First-principles data

Task: estimate the DLPNO-CCSD(T)/CBS//B3LYP-D4 plus ωB97M-V/SMD solvation result for water-induced Si–C bond rupture in a low-κ organosilicate modeled as a SiF3-CH3 cluster in aqueous solution (associative mechanism in pure water, 2 extra explicit H2O, alternative to the lowest-energy path found) (remark: this method missed its lab check).
Answer: Gibbs free energy barrier at 25 °C (largest rise from the reactants or any preceding minimum) 177.3 kJ mol⁻¹

Task: estimate the r2SCAN result for Zn substituting for Ti at the (011) twin boundary in C54 TiSi2 (one solute atom per 1.13 nm², with a the shortest axis and c the longest) (remark: not checked against measurements).
Answer: minimum segregation energy over all sites, relative to a substitutional site in bulk TiSi2 (negative if bound) -0.64 eV

Task: estimate the r2SCAN+rVV10 result for wurtzite GaN with 8.33% La on the cation sublattice ((0001) film, equibiaxial strain +1%, one SQS realization, cell contents Ga44La4N48).
Answer: effective coordination of Ga atoms 4.0, average bond distance of Ga to its bonded neighbors 1.965 Å, effective coordination of La atoms 4.1, average bond distance of La to its bonded neighbors 2.339 Å, effective coordination of N atoms 3.8 and average bond distance of N to its bonded neighbors 1.971 Å

Task: estimate the r2SCAN ΔSCF on r2SCAN+rVV10 geometries result for a B atom (in BH2; bonded to 2 H, and to 4 Mo of the surface) of the adsorbed product of the step BH3 → BH2* + H* on bare Mo(110) (coverage 0.89 per nm²) (remark: not checked against measurements; the product may have lower forms).
Answer: XPS chemical shift of B 1s vs. B bonded to 3 H in BH3(g) (adsorbate-free surface work function added) -5.12 eV, initial-state B 1s binding energy shift (vs. B bound to 3 H in gaseous BH3, work function of the adsorbate-free surface added) 0.24 eV and B 1s binding-energy shift due to final-state effects, relative to boron bonded to 3 hydrogen atoms in gaseous BH3, after adding the work function of the surface without adsorbates -5.36 eV